Calculated properties

Q: What does HSE give for the lithium-iron pair (Li_Ga–Fe_Ga) in beta-gallia (C2/m) (charge -2, spin 5/2, on the Ga site with 6 O at a mean 2.00 Å and the Ga site with 6 O at a mean 2.00 Å, about C1 symmetry, nucleus: O with 2 Ga at 1.82 to 1.84 Å and 1 Fe at 1.99 Å, 1.99 Å from the atom with the most spin)?
A: The ¹⁷O HFC principal value A_ii (lowest in magnitude) is -12.6 MHz, the oxygen-17 hyperfine interaction tensor eigenvalue with the middle absolute value is -14.6 MHz, the largest-magnitude principal value of the ¹⁷O hyperfine tensor is -19.4 MHz and the A_iso^core(¹⁷O) is 2.17 MHz.

Q: What does harmonic transition-state theory on r2SCAN+rVV10//rev-vdW-DF2 give for H loss from adsorbed HCOOH to give COOH* and H* on Ru(10-15) after preadsorption of 1.8 C5H5 per nm² (1.69 nm² cell) (remark: the same calculation in rev-vdW-DF2 missed its lab check on clean surfaces' barriers; no saddle, as the path falls straight to the products)?
A: The log10 k_fwd (s⁻¹) at 200 °C is 13.0, the log10 k_fwd (s⁻¹) at 300 °C is 13.1, the log10 k_fwd (s⁻¹) at 400 °C is 13.1 and the log10 of the reverse reaction rate per site in s⁻¹ at unit coverages and 300 °C is 4.2.

Q: What does r2SCAN ΔSCF on r2SCAN+rVV10 geometries give for a Co atom (bonded to 5 C, and to 4 Mo of the surface) of intact adsorbed CoCp2 on bare Mo(110) (coverage 0.89 per nm²) (remark: its lab check passed, but had no case like this; partly dissociated, with a bond stretched by over 18%; its calibration, in a metal, may not carry over; less sure for a transition metal in a compound)?
A: The Co 2p3/2 binding energy (referenced to the Fermi level, calibrated to one measured line) is 778.59 eV.

Task: estimate the HSE06 on r2SCAN geometries result for an Y atom inserted into amorphous HfO2 (charge +3, Fermi level at mid-gap, mean over cells' lowest sites) (remark: not checked against measurements; a learned potential made the glass; the glass settled further in some cells).
Answer: solution energy relative to a free yttrium atom -9.32 eV

Task: estimate the optB88-vdW//rev-vdW-DF2 result for N2H4* → NH2NH* + H* on acac-precovered Ir(211) (1.6 acac/nm²) (1.82 nm² cell, acac: acetylacetonate) (remark: the same calculation in rev-vdW-DF2 missed its lab check on clean surfaces' barriers; the layer has a lower arrangement that the search missed; the layer rearranges into a lower form than its reference; the search may have missed a lower arrangement of the layer; the clean surface's cell may differ in width).
Answer: coverage-induced shift of the transition-state energy from its clean-surface value, both relative to the gas phase 0.05 eV

Task: estimate the r2SCAN+rVV10 result for the (10-10) face of GaN, capped with one F per top-layer Ga and one H per top-layer N, after adsorbing 1.0 HF per nm² (0.99 nm² cell).
Answer: mean QTAIM (Bader) atomic charge of added F bonded to 1 H -0.77 e and mean F-H bond distance for added F coordinated to 1 H 0.946 Å

Q: What does RPBE on r2SCAN geometries give for vacancy-mediated platinum diffusion in iridium monosilicide (IrSi) (Pnma) (on Ir's site, paired with a vacancy of Ir, axes b < a < c, rich limits set by the pure elements or spontaneous vacancies, ignoring other compounds) (remark: the same calculation in r2SCAN missed its lab check; an upper bound; diffusion in real samples may be far faster)?
A: The activation energy of diffusion with equilibrium vacancies, Ir-rich is 4.39 eV and the activation energy of diffusion with equilibrium vacancies, Si-rich is 3.06 eV.

Q: What does r2SCAN on HSE06 geometries give for molybdenum incorporated on the aluminum sublattice in wurtzite aluminum nitride (charge +2, spin 1/2, about Cs symmetry, nucleus: Al with 4 N at 1.86 to 1.94 Å, 3.21 Å from the atom with the most spin, mean of 2 alike)?
A: The ²⁷Al C_Q is 6.66 MHz and the site spin magnetisation (Voronoi-cell integration) is 0.009 electrons.

Task: estimate the r2SCAN with a full core hole result for an O atom (neighbours Zn at 1.99 Å (which has 5 O), Zn at 2.00 Å (4 O), Zn at 2.01 Å (4 O), Zn at 2.03 Å (4 O)) in amorphous indium-zinc oxide (1:5 In:Zn) (defect-free, quenched sample 3, 1 eV broadening, energy scale calibrated to ZnO's measured peak) (remark: not checked against measurements; a learned potential made the glass).
Answer: oxygen K-edge photoabsorption cross section at peak 1 of 3 1.07 Mb, O K-edge absorption cross section at the 2nd of 3 peaks 0.41 Mb and O K-edge absorption cross section at the 3rd of 3 peaks 0.42 Mb

Q: What does transition-state theory on PBEsol give for one W atom adsorbed on Al(111) containing 25 at.% W in the topmost layer (remark: not checked against measurements; the adatom is partly embedded, or the surface buckles under it; the added element's arrangement is assumed; the prefactor is assumed, and may be tenfold off)?
A: The surface exchange rate per path for the adatom at 25 °C is 82000 s⁻¹, the surface exchange rate per path for the adatom at 100 °C is 4e+06 s⁻¹, the surface exchange rate per path for the adatom at 250 °C is 3.5e+08 s⁻¹ and the surface exchange rate per path for the adatom at 400 °C is 4.6e+09 s⁻¹.

Q: What does r²SCAN give for BAs (F-43m) with a substitutional tellurium concentration of 2.3×10²¹ cm⁻³ (6.25% of the arsenic sublattice) (periodic array of neutral dopants, at the undoped r2SCAN lattice, no spin-orbit coupling) (remark: the same calculation in HSE06 missed its lab check)?
A: The electron effective mass from the plasma frequency (undoped host, rigid bands, same n) is 0.404 m_0 and the unscreened plasma frequency ħω_p (rigid-band model of the undoped host, same electron density) is 2.79 eV.

Task: estimate the r²SCAN result for an O atom (bonded to 2 In and 1 Ga; 2.99 Å from the defect) at an O vacancy holding one H (charge -1; as H on metal; the missing O was bonded to 3 In and 1 Ga; nearest metals In at 2.1 Å, In at 2.2 Å, Ga at 2.5 Å, In at 2.7 Å and In at 3.6 Å) in amorphous indium-gallium oxide (3:1 In:Ga) (remark: not checked against measurements; a learned potential made the glass; it may ionize in a larger cell; metals trap two of the electrons, and in HSE06 such forms are almost never as stable as charge +1; without the cell's charged background, about 0.2 eV higher per unit of positive charge; with the core hole its sign may differ).
Answer: initial-state O 1s core-level binding energy shift relative to the O average in the defect-free film 0.37 eV and initial-state ΔBE(O 1s) vs. the same atom without the defect -0.03 eV

Q: What does ωB97M-V/SMD//B3LYP-D4 give for the cleavage of the Si–H bond in the Si(SiH3)3–H cluster model of silicon by F⁻ in aqueous solution (no further explicit waters, etchant at 1 mol/L, associative path) (remark: this method missed its lab check; no saddle was found, so a constrained structure stands in for it; in ωB97M-V/SMD it lies below a neighboring minimum, so is no barrier from that side; with so few waters the separated reactants lie too high, so the etchant seems too reactive)?
A: The Gibbs energy at 25 °C of the second transition state, where the silicon–hydrogen bond breaks, referenced to infinitely separated reactants is 67.1 kJ/mol.

Q: What does r²SCAN give for vacancy-mediated rhenium diffusion in OsAl (Pm-3m) (starting from Re on Os's site and a vacancy of Os, whose lowest pair has Re moved to Al's site) (remark: this method missed its lab check; an upper bound)?
A: The extrinsic diffusion activation energy (fixed vacancy concentration) is 2.74 eV.

Task: estimate the HSE06 on r2SCAN geometries result for an O atom (bonded to 3 In; 3.28 Å from the defect) at interstitial H (charge -1; as H on metal; nearest metals In at 1.9 Å, In at 2.0 Å, Zn at 2.7 Å, In at 3.2 Å and In at 3.4 Å) in amorphous In-Zn oxide (In:Zn = 5:1) (remark: such values missed their lab check; a learned potential made the glass; usually not the lowest form at this charge).
Answer: ¹⁷O NMR quadrupolar coupling parameter C_Q 5.80 MHz

Q: What does rev-vdW-DF2//r2SCAN+rVV10 give for the ligand transfer F* + In(CH3)3 → CH3* + InF(CH3)2, which hands CH3 to a top Al atom (originally bonded to 5 F) on five-coordinate site of α-AlF3(01-12) (1.92 nm² cell) (remark: r2SCAN+rVV10 missed its lab check on barriers; a lower path may exist)?
A: The barrier height measured from the adsorbed state is 0.57 eV, the transition-state energy vs. reactants at infinite separation is -1.02 eV, the activation energy of the reverse reaction, measured from the adsorbed products is -0.01 eV and the effective barrier including desorption, defined as the largest rise from any state to a later state is 2.98 eV.